{"compound": "FeRhNi2", "space_group": "P4/mmm", "method": "v2-sregTM", "DOS within ~0.2 eV of E_F [states/eV per atom]": 0.618, "average Fermi velocity [10⁵ m/s]": 3.803, "near-E_F spin polarization [%]": -12.82, "highest spin magnetic moment among all atomic sites [μ_B]": 3.018}
{"compound": "HfRhCoGa", "space_group": "F-43m", "system": "+3.6% shear strain between [110] and [001]", "method": "r2SCAN", "DOS within ~0.2 eV of E_F [states/eV per atom]": 0.281, "average Fermi velocity [10⁵ m/s]": 4.936, "near-E_F spin polarization [%]": 89.44, "highest spin magnetic moment among all atomic sites [μ_B]": 1.186}
{"compound": "Ba3BiAs4", "space_group": "Immm", "method": "rVV10", "remark": "doubtful", "DOS within ~0.2 eV of E_F [states/eV per atom]": 0.414}
{"compound": "Hf2Ge", "space_group": "I4/mcm", "system": "+1.6% biaxial strain in the (110) plane, other dimensions held", "method": "PBEsol", "remark": "doubtful", "DOS within ~0.2 eV of E_F [states/eV per atom]": 0.418}
{"compound": "CoPdAs", "space_group": "P4/nmm, no. 129", "method": "r2SCAN-L", "DOS within ~0.2 eV of E_F [states/eV per atom]": 0.215}
{"compound": "Ti3MoAl2", "space_group": "P-3m1, no. 164", "system": "-0.75% uniaxial strain parallel to [0001]", "method": "HSE06", "remark": "doubtful: the average over energy may be far from the value at the Fermi level itself, and can even change the other way", "DOS within ~0.2 eV of E_F [states/eV per atom]": 0.214}
{"compound": "Y2Ag4In3", "space_group": "P-3m1, no. 164", "method": "r2SCAN+rVV10", "DOS within ~0.2 eV of E_F [states/eV per atom]": 0.306}
{"compound": "Pd3Au2Ga2", "space_group": "C2/m", "method": "HSE06", "DOS within ~0.2 eV of E_F [states/eV per atom]": 0.274}
{"compound": "Ca6In2O", "space_group": "Fm-3m", "system": "-1% biaxial strain in the (110) plane", "method": "HSE03", "DOS within ~0.2 eV of E_F [states/eV per atom]": 0.925, "energy relative to the unstrained structure [meV per atom]": 1.349, "half-trace of the in-plane stress tensor (compression negative) [GPa]": -0.767}
{"compound": "V4C2GaSn", "space_group": "P-6m2, no. 187", "method": "r2SCAN", "DOS within ~0.2 eV of E_F [states/eV per atom]": 0.609, "G_VRH [GPa]": 109.6, "E_VRH [GPa]": 272.5, "C11 [GPa]": 311.9, "C12 [GPa]": 96.15, "C13 [GPa]": 119.4}
{"compound": "PtSn4", "space_group": "Ccce", "system": "+1% uniaxial strain along [100], other dimensions held", "method": "MS-PBEl", "DOS within ~0.2 eV of E_F [states/eV per atom]": 0.310}
{"compound": "Ta5Hf3", "space_group": "P4/mmm, no. 123", "method": "r2SCAN", "DOS within ~0.2 eV of E_F [states/eV per atom]": 1.373}